According to DFT (LDA), monoclinic Sr₂InBiO₆ (C2/m) has an E_f of -2.37 eV/atom.
At the DFT-PBEsol level, tetragonal La₄Zn (I4/mmm) shows an electronic DOS in a window of about ±0.4 eV centered on the Fermi energy of 1.323 states/eV per atom and a Γ-point frequency of the computational cell's topmost phonon branch of 136.3 cm⁻¹.
At the hybrid DFT (HSE06) level, orthorhombic Cu₃TaS₂Te₂ (Cmm2) (uniaxial [010] strain of +3%, laterally clamped) shows a calculated minimum direct energy gap of 2.610 eV.
At the HSE06+D3 level, rhombohedral F (R3̄m) (P = 1 GPa) (remark: doubtful: two programs disagree under rVV10) shows a calculated bandgap of 5.89 eV.
According to r2SCANh, tetragonal In₂GaP₃ (I4̄m2) has a calculated bandgap of 1.73 eV.
According to DFT (r2SCAN), orthorhombic Cs₂Pd₂PtSe₄ (Fmmm) ((010) biaxial strain, ε = -1.5%) has a maximum distance from Cs to its first-shell neighbors of 4.301 angstrom and an ε⊥ (normal to the (010) plane) of 1.166 %.
At the DFT-PBEsol level, tetragonal Mg₂ScAg (P4/mmm) shows a bulk modulus B0 of 60 GPa.
At the DFT-PBEsol level, TiHfCN (P4mm) shows an electronic DOS in a window of about ±0.2 eV centered on the Fermi energy of 0.253 states/eV per atom, a Voigt–Reuss–Hill shear modulus of 198.8 GPa, a polycrystalline Young's modulus (Hill) of 477.2 GPa, a C11 of 527.5 GPa, a C12 of 169.7 GPa and a C13 of 106.2 GPa.
At the DFT-PBEsol level, In2CuSn (Pm) (remark: doubtful: the k-mesh, or the interpolation on it, may be too coarse) shows a unit cell dimension a of 3.166 angstrom, a b-axis lattice constant of 3.167 angstrom and a cell parameter along the c axis of 8.602 angstrom.
According to PET-OMAD-S (machine-learned potential), rhombohedral ZnPbPAs (R3m) has a bulk modulus B0 of 53 GPa.
According to hybrid DFT (HSE06), trigonal Cd₃SeTe₂ (P3m1) has a calculated minimum direct energy gap of 1.117 eV.
According to DFT-PBEsol, tetragonal Li₂TlAsO₄ (I4̄2m) has an E_f of -1.58 eV/atom.
At the PET-MAD-S 1.6 (machine-learned potential) level, orthorhombic PbZn₃Se₂Te₂ (Amm2) shows a Voigt–Reuss–Hill shear modulus of 19.95 GPa, a polycrystalline Young's modulus (Hill) of 51.70 GPa, a VRH Poisson's ratio of 0.295, a vL (polycrystal) of 3.381 km/s, an aggregate shear-wave velocity VS of 1.821 km/s and an elastic Debye temperature θD of 198.9 K.
At the rVV10 level, trigonal ScGeTe₃ (P3̄1m) shows a calculated minimum direct energy gap of 0.692 eV.
At the MACE-MPA-0 (machine-learned potential) level, TiW2Al2 (P4/mbm) shows a C44 of 155.8 GPa, a VRH Poisson's ratio of 0.301, a vL (polycrystal) of 6.398 km/s, an aggregate shear-wave velocity VS of 3.412 km/s and an elastic Debye temperature θD of 456.9 K.
At the DFT-PBEsol level, orthorhombic LiAuS (Cmcm) shows a calculated bandgap of 1.33 eV.
At the DFT-PBEsol level, orthorhombic ScPO₄ (Cmmm) (remark: without LO-TO splitting) shows a top zone-centre optical mode of 862 cm⁻¹.
At the DFT (r2SCAN) level, Rh2Cu3 (R-3m) (+1% biaxial strain in the (0001) plane) shows a lowest optical phonon frequency at Γ (imaginary shown as negative) of 71.54 cm⁻¹.
At the PET-OMat-S (machine-learned potential) level, monoclinic Li₂ZnSiS₂Te₂ (C2) shows a V/N of 23.8 Å³/atom.
Measurements on Ni2B (I4/mcm) find a band gap of 0 eV (metallic, no gap). At the r2SCAN-L level, Ni2B (C2/m) shows a calculated bandgap of 0.00 eV.
According to RPA@r2SCAN, monoclinic AlSn₃C₃N (Pm) has an E_f of 0.23 eV/atom.
According to MACE-MPA-0 (machine-learned potential), rhombohedral KScSeTe (R3m) has a C44 of 19.36 GPa, a VRH Poisson's ratio of 0.245, a vL (polycrystal) of 3.917 km/s, an aggregate shear-wave velocity VS of 2.276 km/s and an elastic Debye temperature θD of 242.4 K.
At the PET-OMat-S (machine-learned potential) level, tetragonal TaAu₂Cu (P4/mmm) (remark: without LO-TO splitting) shows a top zone-centre optical mode of 174 cm⁻¹.
At the DFT-PBEsol level, NiCo4Pd (P2/m) shows a lowest optical phonon frequency at Γ (imaginary shown as negative) of 104.4 cm⁻¹.